Computed values

## hydroxylated m-HfO2(-111) with 2.3 terminal and 2.3 bridging OH groups per nm², loss peak (mostly the O-H stretch of hydrogen-bonded OH bonded to two Hf) in the infrared difference spectrum (after less before, reacting groups only, field normal to the surface, 20 cm-1 line width) of the step O-H* + HfI4 → O-HfI3* + HI, cell area 1.3 nm²
r²SCAN+rVV10 results
remark: not checked against measurements; the product may have lower forms
infrared intensity lost (per cell, as that of one line of the same height): 110 km/mol

## OH-terminated α-cristobalite SiO2(101) with 4.9 single Si-OH groups per nm², loss peak (mostly the O-H stretch of OH bonded to Si) in the infrared difference spectrum (after less before, reacting groups only, field normal to the surface, 20 cm-1 line width) of the step O-H* + Mo(NtBu)2(NMe2)2 → O-Mo(NtBu)2(NMe2)* + HNMe2, cell area 1.6 nm²
r²SCAN+rVV10 results
remark: not checked against measurements; the product may have lower forms
infrared intensity lost (per cell, as that of one line of the same height): 2.4 km/mol

## (0001) face of beta-Si3N4 carrying 6.0 NH2 sites and 6.0 NH sites per nm², loss peak (mostly the Mo-N stretch of N bonded to Mo and Si) in the infrared difference spectrum (after less before, reacting groups only, field normal to the surface, 20 cm-1 line width) of the step N-MoF5* + NH3 → N-MoF4(NH2)* + HF (earlier: MoF6 binds at N-H and loses F as HF; one surface proton had also moved), cell area 1.5 nm²
r²SCAN+rVV10 results
remark: not checked against measurements; the product may have lower forms
infrared intensity lost (per cell, as that of one line of the same height): 180 km/mol

## otherwise H-terminated Ge(110), loss peak (mostly the Ge-H stretch of GeH bonded to three Ge) in the infrared difference spectrum (after less before, reacting groups only, field normal to the surface, 20 cm-1 line width) of the step SiH3CH3(g) → SiH2CH3* + H* (at two bonded surface atoms (bare Ge and bare Ge)), cell area 1.4 nm²
r²SCAN+rVV10 results
remark: not checked against measurements; this method's intensities are noisy on Si and Ge, and weak ones by twofold or more; the product may have lower forms
infrared intensity lost (per cell, as that of one line of the same height): 8.3 km/mol

## α-Al2O3(0001) (hydroxylated, bridging OH: 15.3 nm⁻²), loss peak (mostly the O-H stretch of OH bonded to two Al; the lower in wavenumber of 2 such) in the infrared difference spectrum (after less before, reacting groups only, field normal to the surface, 20 cm-1 line width) of the step O-H* + MoOCl4 → O-MoOCl3* + HCl, cell area 1.4 nm²
r²SCAN+rVV10 results
remark: not checked against measurements; the product may have lower forms
infrared intensity lost (per cell, as that of one line of the same height): 32 km/mol

## otherwise H-terminated Si(110), loss peak (mostly the Si-H stretch of SiH bonded to three Si) in the infrared difference spectrum (after less before, reacting groups only, field normal to the surface, 20 cm-1 line width) of the step BH3(g) → BH2* + H* (at two bonded surface atoms (bare Si and bare Si)), cell area 1.3 nm²
r²SCAN+rVV10 results
remark: not checked against measurements; this method's intensities are noisy on Si and Ge, and weak ones by twofold or more; the product may have lower forms
infrared intensity lost (per cell, as that of one line of the same height): 16 km/mol